First-principles data

Crystal; System; Theory; Remark; Result
Ga–O bond rupture upon OH⁻ attack on the Ga-silicate model compound Ga(OH)₂(H₂O)-OSi(OH)₃ in aqueous media; 3 further explicit waters, etchant at 1 mol/L, hydrolysis; PBE0-D3(BJ)/SMD//B3LYP-D4; "this method missed its lab check; includes the metal's uptake of water; the metal may hold too few waters; forms with a further bridge, which can be much lower, were left out"; "Gibbs energy of the reactant complex relative to the separated reactants (25 °C) -71.3 kJ/mol; Gibbs energy of the transition state relative to the separated reactants (Ga-O breaks and 2 H transfers, 25 °C) -10.2 kJ/mol; Gibbs energy of the product complex relative to the separated reactants (25 °C) -57.9 kJ/mol"
the aqueous cleavage of the Si-C bond of Si(OH)3-CH2OH (a cluster model of a low-k film, as made or after a plasma) by HF2⁻; 3 further explicit waters, etchant at 1 mol/L, associative path; r²SCAN-D4/SMD//B3LYP-D4; this method missed its lab check; "Gibbs energy of the reactant complex relative to the separated reactants (25 °C) 1.7 kJ/mol; Gibbs energy of the first transition state relative to the separated reactants (Si-F forms, 25 °C) 39.5 kJ/mol; Gibbs energy of the intermediate relative to the separated reactants (adduct, 25 °C) 16.6 kJ/mol; Gibbs energy of the second transition state relative to the separated reactants (Si-C breaks and H transfer, 25 °C) 121.8 kJ/mol; Gibbs energy of the product complex relative to the separated reactants (25 °C) -127.3 kJ/mol"
Si–Cl bond scission via acid hydrolysis with H₃O⁺(aq) in the post-halogen-etch silicon model cluster SiH(SiH₃)₂–Cl; 3 further explicit waters, etchant at 1 mol/L, direct path with no adduct; ωB97M-V/SMD//B3LYP-D4; "this method missed its lab check; probably too high, as the hydronium must stay beside the bond"; "Gibbs energy of the reactant complex relative to the separated reactants (25 °C) 35.0 kJ/mol; Gibbs energy of the transition state relative to the separated reactants (Si-O forms and Si-Cl breaks, 25 °C) 99.3 kJ/mol; Gibbs energy of the product complex relative to the separated reactants (25 °C) 62.8 kJ/mol"
the aqueous cleavage of the Ga-As bond of Ga(OH)2(H2O)-AsH2 (a cluster model of GaAs) by OH⁻; 1 further explicit water, etchant at 1 mol/L, hydrolysis; DLPNO-CCSD(T)/CBS//B3LYP-D4 plus ωB97M-V/SMD solvation; "this method missed its lab check; includes the metal's uptake of water; the metal may hold too few waters; with so few waters the separated reactants lie too high, so the etchant seems too reactive"; "Gibbs energy of the reactant complex relative to the separated reactants (25 °C) -70.0 kJ/mol; Gibbs energy of the first transition state relative to the separated reactants (Ga-O forms and Ga-As breaks, 25 °C) 23.5 kJ/mol; Gibbs energy of the intermediate relative to the separated reactants (with the bond broken and no new group other than water on the metal, 25 °C) 6.1 kJ/mol; Gibbs energy of the product complex relative to the separated reactants (25 °C) -70.9 kJ/mol"
Ge–Ge bond cleavage in GeH(SiH₃)₂-GeH₃ (SiGe cluster model) by H2O in aqueous solution; 3 further explicit waters, in pure water, direct path with no adduct; r²SCAN-D4/SMD//B3LYP-D4; this method missed its lab check; "Gibbs energy of the reactant complex relative to the separated reactants (25 °C) 20.0 kJ/mol; Gibbs energy of the first transition state relative to the separated reactants (Ge-O forms and Ge-Ge breaks, 25 °C) 181.8 kJ/mol; Gibbs energy of the intermediate relative to the separated reactants (with the bond broken and a new group on the center, 25 °C) 170.5 kJ/mol; Gibbs energy of the product complex relative to the separated reactants (25 °C) 51.1 kJ/mol"
aqueous cleavage of the Si-O bond of Si(CH=CH2)(OH)2-OSiH3 (a cluster model of a low-k film or a silane's monolayer) by HF with H3O⁺; 3 further explicit waters, etchant at 1 mol/L, its parts already together, associative path; ωB97M-V/C-PCM//B3LYP-D4; this method missed its lab check; "Gibbs energy of the reactant complex relative to the separated reactants (25 °C) 14.8 kJ/mol; Gibbs energy of the first transition state relative to the separated reactants (Si-F forms and H transfer, 25 °C) 78.3 kJ/mol; Gibbs energy of the first intermediate relative to the separated reactants (adduct, 25 °C) 50.3 kJ/mol; Gibbs energy of the second transition state relative to the separated reactants (H transfer, 25 °C) 47.2 kJ/mol; Gibbs energy of the second intermediate relative to the separated reactants (adduct, 25 °C) 38.4 kJ/mol; Gibbs energy of the product complex relative to the separated reactants (25 °C) 15.1 kJ/mol"
aqueous cleavage of the Si-Si bond of Si(BH3⁻)(SiH3)(OH)-SiH3 (a cluster model of silicon with boron) by F⁻; 3 further explicit waters, etchant at 1 mol/L, direct path with no adduct; r²SCAN-D4/SMD//B3LYP-D4; "this method missed its lab check; continuum solvation is poor at so high a charge"; "Gibbs energy of the reactant complex relative to the separated reactants (25 °C) 19.9 kJ/mol; Gibbs energy of the first transition state relative to the separated reactants (Si-F forms and Si-Si breaks, 25 °C) 86.7 kJ/mol; Gibbs energy of the intermediate relative to the separated reactants (with the bond broken and a new group on the center, 25 °C) 51.6 kJ/mol; Gibbs energy of the second transition state relative to the separated reactants (H transfer, 25 °C) 49.5 kJ/mol; Gibbs energy of the product complex relative to the separated reactants (25 °C) -36.1 kJ/mol"
aqueous cleavage of the Hf-O bond of Hf(OH)3-OZr(OH)3 (a cluster model of doped or mixed HfO2) by OH⁻; 3 further explicit waters, etchant at 1 mol/L, hydrolysis; ωB97M-V/SMD//B3LYP-D4; "this method missed its lab check; includes the metal's uptake of water; the metal may hold too few waters; forms with a further bridge, which can be much lower, were left out"; "Gibbs energy of the reactant complex relative to the separated reactants (25 °C) -110.7 kJ/mol; Gibbs energy of the transition state relative to the separated reactants (Hf-O breaks, 25 °C) -57.7 kJ/mol; Gibbs energy of the product complex relative to the separated reactants (25 °C) -84.3 kJ/mol"
Ge-Ge cleavage by F⁻(aq) in SiGe modeled as the GeH(GeH₃)(SiH₃)-GeH₃ cluster; 3 further explicit waters, etchant at 1 mol/L, direct path with no adduct; LC-ωPBE-D3(BJ)/SMD//B3LYP-D4; this method missed its lab check; "Gibbs energy of the reactant complex relative to the separated reactants (25 °C) 33.8 kJ/mol; Gibbs energy of the intermediate relative to the separated reactants (with the bond broken and a new group on the center, 25 °C) 162.6 kJ/mol; Gibbs energy of the second transition state relative to the separated reactants (Ge-O forms and H transfer, 25 °C) 178.3 kJ/mol; Gibbs energy of the product complex relative to the separated reactants (25 °C) 78.2 kJ/mol"
aqueous oxidation of the Si-Si bond of Si(SiH3)(OH)2-SiH3 (a cluster model of silicon) by peracetic acid with HF; 3 further explicit waters, etchant at 1 mol/L, its parts already together, multistep oxidation; ωB97M-V/SMD//B3LYP-D4; this method missed its lab check; "Gibbs energy of the reactant complex relative to the separated reactants (25 °C) 12.6 kJ/mol; Gibbs energy of the first transition state relative to the separated reactants (Si-O forms and H transfer, 25 °C) 65.2 kJ/mol; Gibbs energy of the intermediate relative to the separated reactants (adduct, 25 °C) 61.3 kJ/mol; Gibbs energy of the second transition state relative to the separated reactants (Si-O forms, Si-Si breaks, O-O breaks and 3 H transfers, 25 °C) 79.2 kJ/mol; Gibbs energy of the product complex relative to the separated reactants (25 °C) -536.3 kJ/mol"
aqueous cleavage of the Si-O bond of SiF3-OPO(OH)2 (a cluster model of phosphosilicate glass) by HF with H3O⁺; 3 further explicit waters, etchant at 1 mol/L, its parts already together, associative path; ωB97M-V/SMD//B3LYP-D4; this method missed its lab check; "Gibbs energy of the reactant complex relative to the separated reactants (25 °C) 5.2 kJ/mol; Gibbs energy of the first transition state relative to the separated reactants (Si-F forms and H transfer, 25 °C) 19.3 kJ/mol; Gibbs energy of the first intermediate relative to the separated reactants (adduct, 25 °C) -27.1 kJ/mol; Gibbs energy of the second transition state relative to the separated reactants (Si-O forms, 25 °C) -21.4 kJ/mol; Gibbs energy of the second intermediate relative to the separated reactants (adduct, 25 °C) -39.4 kJ/mol; Gibbs energy of the third transition state relative to the separated reactants (Si-O breaks, 25 °C) -11.0 kJ/mol"
aqueous cleavage of the Si-Si bond of SiH(OSiH3)(SiH3)-SiH3 (a cluster model of silicon's native oxide) by water; 3 further explicit waters, in pure water, associative path; PBE0-D3(BJ)/SMD//B3LYP-D4; this method missed its lab check; "Gibbs energy of the reactant complex relative to the separated reactants (25 °C) 22.7 kJ/mol; Gibbs energy of the first transition state relative to the separated reactants (Si-O forms, 25 °C) 87.6 kJ/mol; Gibbs energy of the first intermediate relative to the separated reactants (adduct, 25 °C) 82.2 kJ/mol; Gibbs energy of the second intermediate relative to the separated reactants (adduct, 25 °C) 86.4 kJ/mol; Gibbs energy of the third transition state relative to the separated reactants (Si-Si breaks and 2 H transfers, 25 °C) 105.7 kJ/mol; Gibbs energy of the product complex relative to the separated reactants (25 °C) -60.4 kJ/mol"
rupture of the Si–N bond of Si(OH)₃-NH₂ (a molecular model of silicon nitride) by the OH⁻ anion together with the N(CH₃)₄⁺ cation in water; 3 further explicit waters, etchant at 1 mol/L, its parts already together, associative path; LC-ωPBE-D3(BJ)/SMD//B3LYP-D4; this method missed its lab check; "Gibbs energy of the reactant complex relative to the separated reactants (25 °C) -7.1 kJ/mol; Gibbs energy of the first transition state relative to the separated reactants (Si-O forms, 25 °C) 42.9 kJ/mol; Gibbs energy of the first intermediate relative to the separated reactants (adduct, 25 °C) 22.4 kJ/mol; Gibbs energy of the second transition state relative to the separated reactants (H transfer, 25 °C) 27.4 kJ/mol; Gibbs energy of the second intermediate relative to the separated reactants (adduct, 25 °C) 2.3 kJ/mol; Gibbs energy of the third intermediate relative to the separated reactants (adduct, 25 °C) -6.4 kJ/mol"
aqueous-phase Si–Ge bond scission by HF + H₃O⁺ in the SiGe model cluster SiH₂(GeH₃)-GeH₃; 3 further explicit waters, etchant at 1 mol/L, its parts already together, direct path with no adduct; LC-ωPBE-D3(BJ)/SMD//B3LYP-D4; this method missed its lab check; "Gibbs energy of the reactant complex relative to the separated reactants (25 °C) 25.4 kJ/mol; Gibbs energy of the transition state relative to the separated reactants (Si-F forms, Si-Ge breaks and 3 H transfers, 25 °C) 140.3 kJ/mol; Gibbs energy of the product complex relative to the separated reactants (25 °C) -29.4 kJ/mol"
the aqueous cleavage of the Ge-O bond of GeH3-OH by H3PO4; 3 further explicit waters, etchant at 1 mol/L, associative path; ωB97M-V/C-PCM//B3LYP-D4; this method missed its lab check; "Gibbs energy of the reactant complex relative to the separated reactants (25 °C) 18.0 kJ/mol; Gibbs energy of the first transition state relative to the separated reactants (Ge-O forms and 2 H transfers, 25 °C) 62.8 kJ/mol; Gibbs energy of the intermediate relative to the separated reactants (adduct, 25 °C) 56.3 kJ/mol; Gibbs energy of the second transition state relative to the separated reactants (Ge-O breaks and H transfer, 25 °C) 59.8 kJ/mol"
aqueous cleavage of the Si-O bond of Si(CH3)3-OSi(OH)3 (a cluster model of a silylated oxide or low-k film) by water (helped by ethylenediamine); 3 further explicit waters, etchant at 1 mol/L, associative path; LC-ωPBE-D3(BJ)/SMD//B3LYP-D4; this method missed its lab check; "Gibbs energy of the reactant complex relative to the separated reactants (25 °C) 0.5 kJ/mol; Gibbs energy of the first transition state relative to the separated reactants (Si-O forms, 25 °C) 87.6 kJ/mol; Gibbs energy of the intermediate relative to the separated reactants (adduct, 25 °C) 73.9 kJ/mol; Gibbs energy of the second transition state relative to the separated reactants (Si-O breaks, 25 °C) 77.7 kJ/mol; Gibbs energy of the product complex relative to the separated reactants (25 °C) 15.7 kJ/mol"
aqueous In(OH)₂(H₂O)-SbH₂ + H₃PO₄ reaction (In–Sb cleavage, InSb cluster model); 3 further explicit waters, etchant at 1 mol/L, a path on which the metal first binds the new group; ωB97M-V/C-PCM//B3LYP-D4; "this method missed its lab check; includes the metal's uptake of water; the metal may hold too few waters"; "Gibbs energy of the reactant complex relative to the separated reactants (25 °C) -37.6 kJ/mol; Gibbs energy of the first transition state relative to the separated reactants (In-O forms, 25 °C) -24.0 kJ/mol; Gibbs energy of the first intermediate relative to the separated reactants (with the bond whole and a new group other than water on the metal, 25 °C) -74.0 kJ/mol; Gibbs energy of the second transition state relative to the separated reactants (2 H transfers, 25 °C) 64.9 kJ/mol; Gibbs energy of the second intermediate relative to the separated reactants (with the bond whole and a new group other than water on the metal, 25 °C) 10.6 kJ/mol; Gibbs energy of the third transition state relative to the separated reactants (In-Sb breaks, 25 °C) 16.6 kJ/mol"
Si–N bond-breaking reaction of water, assisted by H₃PO₄, with the SiH-NH corner unit of a silicon nitride model cage (Si₄(NH)₆, remaining corners bearing H) in aqueous medium; 3 further explicit waters, etchant at 1 mol/L, associative path; PBE0-D3(BJ)/SMD//B3LYP-D4; this method missed its lab check; "Gibbs energy of the reactant complex relative to the separated reactants (25 °C) -14.8 kJ/mol; Gibbs energy of the intermediate relative to the separated reactants (adduct, 25 °C) -17.0 kJ/mol; Gibbs energy of the product complex relative to the separated reactants (25 °C) -126.3 kJ/mol"
aqueous cleavage of the Ti-N bond of Ti(OH)3-NHTi(OH)3 (a cluster model of the oxidised surface of a nitride of Ti) by HO2⁻ (keeping its O-O bond); 3 further explicit waters, etchant at 1 mol/L, a path on which the metal first binds the new group; PBE0-D3(BJ)/SMD//B3LYP-D4; "this method missed its lab check; includes the metal's uptake of water; the metal may hold too few waters; forms with a further bridge, which can be much lower, were left out"; "Gibbs energy of the reactant complex relative to the separated reactants (25 °C) -64.0 kJ/mol; Gibbs energy of the first transition state relative to the separated reactants (Ti-O forms, 25 °C) -34.8 kJ/mol; Gibbs energy of the first intermediate relative to the separated reactants (with the bond whole and a new group other than water on the metal, 25 °C) -49.6 kJ/mol; Gibbs energy of the second transition state relative to the separated reactants (2 H transfers, 25 °C) -40.3 kJ/mol; Gibbs energy of the second intermediate relative to the separated reactants (with the bond whole and a new group other than water on the metal, 25 °C) -59.3 kJ/mol; Gibbs energy of the third transition state relative to the separated reactants (Ti-N breaks, 25 °C) -61.3 kJ/mol"
aqueous cleavage of the Si-H bond of Si(NH2)3-H (a cluster model of hydrogen-rich nitride or polysilazane) by OH⁻; 3 further explicit waters, etchant at 1 mol/L, associative path; ωB97M-V/C-PCM//B3LYP-D4; this method missed its lab check; "Gibbs energy of the reactant complex relative to the separated reactants (25 °C) 36.2 kJ/mol; Gibbs energy of the first transition state relative to the separated reactants (Si-O forms and H transfer, 25 °C) 66.2 kJ/mol; Gibbs energy of the first intermediate relative to the separated reactants (adduct, 25 °C) 26.7 kJ/mol; Gibbs energy of the second transition state relative to the separated reactants (Si-H breaks, 25 °C) 58.2 kJ/mol; Gibbs energy of the second intermediate relative to the separated reactants (with the bond broken and a new group on the center, 25 °C) 20.8 kJ/mol; Gibbs energy of the third transition state relative to the separated reactants (H transfer, 25 °C) 21.5 kJ/mol"
the aqueous cleavage of the Si-N bond of Si(NH2)2-NH in the ring Si(NH2)2NH(SiH2NH)2 (a cluster model of silicon nitride) by H3PO4; 3 further explicit waters, etchant at 1 mol/L, associative path; LC-ωPBE-D3(BJ)/SMD//B3LYP-D4; this method missed its lab check; "Gibbs energy of the reactant complex relative to the separated reactants (25 °C) -14.4 kJ/mol; Gibbs energy of the first transition state relative to the separated reactants (Si-O forms, 25 °C) -1.3 kJ/mol; Gibbs energy of the first intermediate relative to the separated reactants (adduct, 25 °C) -28.0 kJ/mol; Gibbs energy of the second intermediate relative to the separated reactants (adduct, 25 °C) -50.6 kJ/mol; Gibbs energy of the third transition state relative to the separated reactants (Si-N breaks, 25 °C) -35.0 kJ/mol; Gibbs energy of the product complex relative to the separated reactants (25 °C) -102.2 kJ/mol"
aqueous cleavage of the Ga-O bond of Ga(OH)2(H2O)-OIn(OH)2(H2O) (a cluster model of an oxide of In, Ga, Zn or Sn, such as IGZO or ITO) by F⁻; 3 further explicit waters, etchant at 1 mol/L, a path on which the metal first binds the new group; PBE0-D3(BJ)/SMD//B3LYP-D4; "this method missed its lab check; includes the metal's uptake of water; the metal may hold too few waters; forms with a further bridge, which can be much lower, were left out"; "Gibbs energy of the reactant complex relative to the separated reactants (25 °C) -21.4 kJ/mol; Gibbs energy of the first transition state relative to the separated reactants (Ga-F forms, 25 °C) 10.6 kJ/mol; Gibbs energy of the intermediate relative to the separated reactants (with the bond whole and a new group other than water on the metal, 25 °C) -14.5 kJ/mol; Gibbs energy of the second transition state relative to the separated reactants (Ga-O breaks, 25 °C) 2.9 kJ/mol; Gibbs energy of the product complex relative to the separated reactants (25 °C) -11.8 kJ/mol"
the aqueous cleavage of the Ga-N bond of Ga(OH)2(H2O)-NH2 (a cluster model of GaN) by acid hydrolysis with H3O⁺; 3 further explicit waters, etchant at 1 mol/L, hydrolysis; ωB97M-V/SMD//B3LYP-D4; "this method missed its lab check; includes the metal's uptake of water; the metal may hold too few waters"; "Gibbs energy of the reactant complex relative to the separated reactants (25 °C) -1.2 kJ/mol; Gibbs energy of the transition state relative to the separated reactants (Ga-N breaks and H transfer, 25 °C) 40.4 kJ/mol; Gibbs energy of the product complex relative to the separated reactants (25 °C) -5.8 kJ/mol"
aqueous cleavage of the Si-O bond of Si(CH3)3-OSi(OH)3 (a cluster model of a silylated oxide or low-k film) by HF with H3PO4; 3 further explicit waters, etchant at 1 mol/L, its parts already together, direct path with no adduct; ωB97M-V/C-PCM//B3LYP-D4; this method missed its lab check; "Gibbs energy of the reactant complex relative to the separated reactants (25 °C) 17.8 kJ/mol; Gibbs energy of the transition state relative to the separated reactants (Si-F forms, Si-O breaks and 2 H transfers, 25 °C) 102.6 kJ/mol; Gibbs energy of the product complex relative to the separated reactants (25 °C) 15.6 kJ/mol"